First-principles data

compound; space group; case; functional; defect's donor level, below the conduction-band bottom [eV]; defect's acceptor level, above the valence-band top [eV]; defect's deepest level, from the nearer band edge [eV]
alpha-Bi2O3; P21/c; Mn on Bi's site; r²SCAN, against HSE06's band edges; 2.01; 1.92; 1.45